Simulation summary

Within DFT-r2SCAN, Sr₅Ga (P4/mmm) is found to have a formation energy of -0.15 eV/atom.
Within r2SCAN+rVV10, Na2MgSn2Se6 (C2/m) is found to have an electron effective mass of 0.62 m_e.
Within DFT-r2SCAN, Ni₄AgIn (F4̄3m) is found to have a states at the Fermi level per eV per atom of its element (Ni 3d) of 0.97, a states at the Fermi level per eV per atom of its element (Ag 4d) of 0.064, a states at the Fermi level per eV per atom of its element (In 5s) of 0.16 and a states at the Fermi level per eV per atom of its element (In 5p) of 0.22.
Hf2Co3Ir (R-3m) was studied in DFT-r2SCAN, where its site moments (Hf) equals -0.17 μB and its site moments (Co) equals 1.65 μB.
Within DFT-r2SCAN, MoRuP₂ (P6₃/mmc) is found to have a mean Bader charge (Mo) of 0.86 e, a mean Bader charge (Ru) of 0.17 e and a mean Bader charge (P) of -0.52 e.
Within DFT-HSE06, Cu5AlSi2 (Pbam) is found to have a calculated band gap of 0.00 eV.
Within r2SCAN+rVV10, Sr₃LaBi₃ (P2₁3) is found to have an energy above hull of 0.0 meV/atom, a cohesive energy of 3.73 eV/atom, a density of 6.75 g/cm³ and a formation energy with spin-orbit coupling of -1.178 eV/atom.
Ba₂InTiSe₅ (Cmc2₁) was studied in r2SCAN+rVV10, where its energy above hull equals 31 meV/atom, its cohesive energy equals 4.48 eV/atom and its density equals 5.45 g/cm³.